DFT results

1. SnNbO3F (P21/c), gap: HSE06, wavelength: 589, thickness: 500: r2SCAN calculated Kane energy at the minimum direct band gap 0.00 eV
2. InGaS3 (Cmc21), gap: G0W0, wavelength: 589, thickness: 500: r2SCAN calculated Kane energy at the minimum direct band gap 2.79 eV
3. Cs3PdO2 (P42/mnm), gap: HSE06, wavelength: 589, thickness: 500: r2SCAN calculated Kane energy at the minimum direct band gap 0.00 eV
4. MgBO2F (Pbca), gap: G0W0, wavelength: 150, thickness: 500: r2SCAN calculated Kane energy at the minimum direct band gap 0.00 eV
5. chalcopyrite LiInSe2, gap: G0W0, wavelength: 589, thickness: 500: r2SCAN calculated Kane energy at the minimum direct band gap 2.67 eV